Calculated properties

When rock-salt CaO (Fm-3m) (+1.6% uniaxial strain along [111], other dimensions held) is calculated with rev-vdW-DF2, the electron band mass is 0.56 m_e. In the lab, unstrained CaO (phase not stated) shows an electron mass of 0.68 m_e (700 to 800 K, polaron, Hall mobility).

When defect chalcopyrite HgGa<sub>2</sub>S<sub>4</sub> is calculated with BLYP+D3(BJ), the electron band mass is 0.20 m_e.

When CaF2 (Fm-3m) (at 10 GPa) is calculated with RPBE, the electron band mass is 0.55 m_e.

We ran DFT (PBEsol) on CaCd<sub>2</sub>P<sub>2</sub> (P-3m1) (on the lattice of CaZn2P2) and found that its electron band mass is 0.42 m_e.

We ran DFT (r2SCAN) on antiperovskite K<sub>3</sub>AuO (-1% biaxial strain in the (001) plane) (remark: doubtful) and found that its electron band mass is 0.38 m_e.

When ordered Hg<sub>0.5</sub>Zn<sub>0.5</sub>S (P3m1) is calculated with DFT (r2SCAN), the electron band mass is 0.11 m_e.

When RbLiSe (P4/nmm) is calculated with DFT (r2SCAN), the electron band mass is 0.29 m_e.

We ran DFT (PBEsol) on zinc-blende GaP (F-43m) (at 4 GPa) and found that its electron band mass is 0.31 m_e. Experimentally, GaP (F-43m) at ambient pressure has an electron mass of 0.34 m_e (minimum on [100] axis, liquid-helium temperature).